DFT results

* Ir9FeV2 (P4/mmm): r2SCAN meta-GGA η_Q(Fe) 0.22
* HfPd4Au5 (P-1): r2SCAN meta-GGA η_Q(Hf) 0.44